First-principles data

DFT-r2SCAN gives orthorhombic Cu5S4Sc (Immm) a ρ_calc of 5.17 g/cm^3.
DFT-r2SCAN gives tetragonal Ir2LaSc2 (I4/mmm) (remark: elastically unstable) a ρ_calc of 9.25 g/cm^3.
DFT-r2SCAN gives cubic FeHfInIr (F-43m) a ρ_calc of 13.6 g/cm^3.
DFT-r2SCAN gives rhombohedral Ag3PS3 (R3c) a ρ_calc of 5.05 g/cm^3.
DFT-r2SCAN predicts that tetragonal AgNi4Pd5 (P4/mmm) has a ρ_calc of 10.7 g/cm^3.
DFT-r2SCAN gives Y3Co13B2 (P6/mmm) a ρ_calc of 7.60 g/cm^3.
DFT-r2SCAN predicts that cubic BaCaMoO6Sr (F-43m) has a ρ_calc of 5.27 g/cm^3.
DFT-r2SCAN predicts that rhombohedral Co9MgY2 (R3m) has a ρ_calc of 7.19 g/cm^3.
r2SCAN+rVV10 gives tetragonal Na2RbSe4Ta (I-42m) a ρ_calc of 4.22 g/cm^3.
r2SCAN+rVV10 predicts that LiBa2N (P42/nmc) has a ρ_calc of 3.79 g/cm^3.
DFT-r2SCAN gives monoclinic Ca2O7Te2 (Cm) (remark: elastically unstable) a ρ_calc of 4.66 g/cm^3.
r2SCAN+rVV10 predicts that monoclinic AsBiSe3 (P2_1/m) (remark: elastically unstable) has a ρ_calc of 5.61 g/cm^3.
DFT-r2SCAN gives monoclinic InSn2 (C2/m) a ρ_calc of 7.24 g/cm^3.
DFT-r2SCAN gives tetragonal MgMoO6Ti (P4_2nm) a ρ_calc of 4.55 g/cm^3.
r2SCAN+rVV10 gives rhombohedral Bi2O4Sr (R-3m) (remark: elastically unstable) a ρ_calc of 7.08 g/cm^3. In the lab, Bi2O4Sr (C2/m) shows a density of 7.392 g/cm³ (from XRD lattice parameters).
r2SCAN+rVV10 gives monoclinic C12H14N2 (P2_1) a ρ_calc of 1.26 g/cm^3.
r2SCAN+U gives rhombohedral CuFeLa2O6 (R-3) a ρ_calc of 6.94 g/cm^3.
r2SCAN+U gives rhombohedral manganese metastannate (MnSnO3) (R-3c) a ρ_calc of 6.23 g/cm^3.
DFT-r2SCAN predicts that Pu(BH4)3 (Fm-3c) has a ρ_calc of 2.66 g/cm^3.
DFT-r2SCAN gives Fe3Ga2 (R-3m) a ρ_calc of 8.05 g/cm^3.
r2SCAN+rVV10 predicts that monoclinic CaK2Se4U (P2/m) has a ρ_calc of 4.74 g/cm^3.
DFT-r2SCAN gives Ti8CO4 (P-4m2) a ρ_calc of 5.09 g/cm^3.
DFT-r2SCAN gives rhombohedral Li15Nb16O48 (R3) a ρ_calc of 4.62 g/cm^3.
r2SCAN+rVV10 predicts that triclinic Cu2C3N3H5I2 (P-1) has a ρ_calc of 3.56 g/cm^3.
r2SCAN+rVV10 predicts that tetragonal magnesium selenide (MgSe) (I4/m) (remark: elastically unstable) has a ρ_calc of 2.81 g/cm^3. When MgSe (phase not stated) is measured, the density is 4.21 g/cm³.
DFT-r2SCAN predicts that B1 neptunium arsenide has a ρ_calc of 9.88 g/cm^3.
DFT-r2SCAN predicts that Ti4SnSb (I4mm) has a ρ_calc of 6.28 g/cm^3.
DFT-r2SCAN predicts that monoclinic Si2SrZn2 (P2_1/m) has a ρ_calc of 4.78 g/cm^3.
DFT-r2SCAN gives tetragonal CeMnOSb (P4/nmm) a ρ_calc of 6.56 g/cm^3.
DFT-r2SCAN predicts that monoclinic Au2Ba8Ge (Cm) has a ρ_calc of 4.90 g/cm^3.
DFT-r2SCAN predicts that tetragonal AlGa8Zn5 (I-4) has a ρ_calc of 6.26 g/cm^3.
r2SCAN+rVV10 gives Cs8Sb2Te (Immm) a ρ_calc of 4.36 g/cm^3.